Calculated properties

a Ti3Co5Al2(101) slab (space group P4/mmm, no. 123) (film thickness 11.4 Å) was studied in BEEF-vdW, where its net moment equals 0.22 μB per atom.
A slab cut parallel to the (001) plane of Ni5GeAs2 (approximately 11 Å thick, indexed in the ordered unit cell, with Bi on the outermost As sites) was studied in HSE06, where its density of states within about 0.2 eV of the Fermi level equals 0.312 states/eV per atom.